First-principles data

- Ba4Ag2Zn in #139: r2SCAN Drude plasma frequency 3.74 eV, rms electron group velocity at EF 4.42 ×10⁵ m/s, bulk resistivity × electron mean free path 16.2 ×10⁻¹⁶ Ω m², lowest plasma frequency ωp 3.65 eV, max. plasma freq. 3.91 eV, resistivity scaling figure of merit ρλ for the best axis 15.0 ×10⁻¹⁶ Ω m²